First-principles data

Compound	Symmetry	System	experimental value	Theory	Result
orthorhombic cobalt tantalum niobium antimonide (CoTaNbSb3)	I212121, orthorhombic	-	-	DFT (r2SCAN)	near-Fermi-level density of states (DOS, window half-width ≈ 0.4 eV) 0.619 states/eV per atom; degree of spin polarisation around EF -10.44 %; maximum site-projected spin moment 1.712 μB
monoclinic zirconium niobium carbide (Zr5NbC5)	C2/m, monoclinic	[001] axis strained uniaxially by +1.5%	-	DFT-PBEsol	near-Fermi-level density of states (DOS, window half-width ≈ 0.4 eV) 0.334 states/eV per atom; E_strain 3.244 meV/atom; stress along the uniaxial loading direction (positive for tension) 5.122 GPa
monoclinic C4H9As7	P21/m, monoclinic	-	-	DFT (LDA)	near-Fermi-level density of states (DOS, window half-width ≈ 0.4 eV) 0.142 states/eV per atom
orthorhombic intermetallic Pt2Ni3CuAl6	Amm2, orthorhombic	-	-	rev-vdW-DF2	near-Fermi-level density of states (DOS, window half-width ≈ 0.4 eV) 0.332 states/eV per atom
Pd8Ni3Pt	P1	+0.8% uniaxial strain along [100]	-	DFT-PBEsol	near-Fermi-level density of states (DOS, window half-width ≈ 0.4 eV) 1.594 states/eV per atom; degree of spin polarisation around EF -42.09 %; maximum site-projected spin moment 0.936 μB; E_strain 0.303 meV/atom; stress along the uniaxial loading direction (positive for tension) 0.931 GPa
antiperovskite Cr3SnN	-	-	-	r2SCAN+SOC	near-Fermi-level density of states (DOS, window half-width ≈ 0.4 eV) 0.706 states/eV per atom; maximum site-projected spin moment 2.548 μB; maximum absolute site-resolved orbital moment m_orb 0.012 μB
Ti3RuCoCu	I4/mmm	+0.75% biaxial strain in the (001) plane	-	DFT-PBEsol	near-Fermi-level density of states (DOS, window half-width ≈ 0.4 eV) 0.934 states/eV per atom; degree of spin polarisation around EF 10.26 %; maximum site-projected spin moment 0.662 μB; E_strain 0.770 meV/atom; mean in-plane stress (negative in compression) 1.508 GPa
rhombohedral Cu7S5SeTe	R3m, rhombohedral	at 6 GPa	-	DFT-PBEsol	near-Fermi-level density of states (DOS, window half-width ≈ 0.4 eV) 0.658 states/eV per atom
Rh6CoNiAl8	I4/mmm	-	-	DFT-PBEsol	near-Fermi-level density of states (DOS, window half-width ≈ 0.4 eV) 0.380 states/eV per atom
PbSn4HgSe6	P2/m	+3% biaxial strain in the (010) plane	-	WC	near-Fermi-level density of states (DOS, window half-width ≈ 0.4 eV) 0.181 states/eV per atom
orthorhombic Pt2CoPdNi4Si4	Amm2, orthorhombic	+0.5% (001) biaxial strain	-	DFT (r2SCAN)	near-Fermi-level density of states (DOS, window half-width ≈ 0.4 eV) 0.345 states/eV per atom; E_strain 0.589 meV/atom; mean in-plane stress (negative in compression) 1.513 GPa
monoclinic gold selenide (AuSe)	C2/c, monoclinic	-	-	PBEsol+D3(BJ)	near-Fermi-level density of states (DOS, window half-width ≈ 0.4 eV) 0.279 states/eV per atom
tetragonal intermetallic TaNbWMo	P4/nmm, tetragonal	-	-	DFT-PBEsol	near-Fermi-level density of states (DOS, window half-width ≈ 0.4 eV) 0.716 states/eV per atom; energy relative to the P4mm ordering 1.288 meV/atom
orthorhombic Cu2CdSiTe4	Aem2, orthorhombic	-	-	DFT (LDA)	near-Fermi-level density of states (DOS, window half-width ≈ 0.4 eV) 0.261 states/eV per atom
trigonal Re3VS6Se2	P3m1, trigonal	-	-	DFT (r2SCAN)	near-Fermi-level density of states (DOS, window half-width ≈ 0.4 eV) 0.584 states/eV per atom; degree of spin polarisation around EF 31.37 %; maximum site-projected spin moment 0.859 μB
trigonal NbW3S5Te3	P3m1, trigonal	+3% (0001) biaxial strain	-	rev-vdW-DF2	near-Fermi-level density of states (DOS, window half-width ≈ 0.4 eV) 0.274 states/eV per atom; E_strain 22.05 meV/atom; mean in-plane stress (negative in compression) 5.697 GPa
orthorhombic Ti3CrCN	Amm2, orthorhombic	up-up-down spin configuration	-	DFT (LDA)	near-Fermi-level density of states (DOS, window half-width ≈ 0.4 eV) 0.600 states/eV per atom; degree of spin polarisation around EF -0.22 %; maximum site-projected spin moment 0.247 μB; magnetic energy difference ΔE vs. the FM-start calculation -1.053 meV per Cr atom
tetragonal intermetallic NbRu5CoAl5	I-4m2, tetragonal	-	-	DFT (r2SCAN)	near-Fermi-level density of states (DOS, window half-width ≈ 0.4 eV) 0.531 states/eV per atom; G_VRH 119.7 GPa; Hill-averaged Young's modulus 304.4 GPa; C11 383.7 GPa; C12 130.4 GPa; C13 147.8 GPa
monoclinic intermetallic MgPdGa	P21/c, monoclinic	-	-	HISS	near-Fermi-level density of states (DOS, window half-width ≈ 0.4 eV) 0.212 states/eV per atom
CaCoIn	Pnma	on the lattice of CaRhIn	-	r2SCAN+rVV10	near-Fermi-level density of states (DOS, window half-width ≈ 0.4 eV) 0.577 states/eV per atom; degree of spin polarisation around EF -19.87 %; maximum site-projected spin moment 1.823 μB
cubic PdSe2	-	at 2 GPa	-	DFT-PBEsol	near-Fermi-level density of states (DOS, window half-width ≈ 0.4 eV) 0.561 states/eV per atom
orthorhombic intermetallic TiNbRh6Tl4	Cmmm, orthorhombic	-	-	DFT (r2SCAN)	near-Fermi-level density of states (DOS, window half-width ≈ 0.4 eV) 0.616 states/eV per atom
cubic intermetallic NbMn2Ga	Fm-3m, cubic	in the ferromagnetic phase	-	DFT (r2SCAN)	near-Fermi-level density of states (DOS, window half-width ≈ 0.4 eV) 0.557 states/eV per atom; degree of spin polarisation around EF -3.48 %; maximum site-projected spin moment 3.471 μB
MnAl	Pm-3m	spins parallel	MnAl (τ, P4/mmm): ordered moment 1.94 μB (for Mn)	DFT (LDA)	near-Fermi-level density of states (DOS, window half-width ≈ 0.4 eV) 0.996 states/eV per atom; degree of spin polarisation around EF -74.26 %; maximum site-projected spin moment 1.647 μB